DFT results

Rh(C2H4)Cp adsorbed on Rh(111)
functional: r2SCAN+rVV10//rev-vdW-DF2
remark: the same calculation in rev-vdW-DF2 missed its lab check; the slab's lower magnetic state isn't used
formation energy (against Rh(s), CH4(g) and H2(g)): 6.75 eV

adsorbed CHCHCHCHCH on the Si-terminated (011) surface of MnP-type RhSi (axis convention b < a < c)
functional: optB88-vdW//rev-vdW-DF2
remark: the same calculation in rev-vdW-DF2 missed its lab check
formation energy (against CH4(g) and H2(g)): 5.47 eV